crystal	space group	functional	result
GdNi₂O₄	Fd-3m	r²SCAN	enthalpy of formation -1.90 eV atom⁻¹
Rh₄Cu	R-3m	r²SCAN	calculated energy band gap 0.00 eV
MgMn4Ge3	Cmmm	r²SCAN	maximum magnetic moment on an individual atom 3.54 μ_B; magnetic polarization J 0.00 T; abs(P(E_F)) 0.00 %; energy by which FM order is favored over the best competing order -50 meV per magnetic atom
K₂CoO₃	Cmcm	r²SCAN	enthalpy of formation -1.47 eV atom⁻¹